Simulation summary

r2SCAN+rVV10 run on Cd3ZnTe4 (space group P-43m) finished: energy of formation = -0.51 eV per atom
r2SCAN meta-GGA run on tungsten aluminum silicide (WAlSi) (space group P3212) finished: energy of formation = -0.25 eV per atom
HSEsol run on Ga2SiTe (space group I-42d) finished: energy of formation = -0.19 eV per atom
optB86b-vdW run on terbium monobromide (space group R-3m) finished: energy of formation = -1.24 eV per atom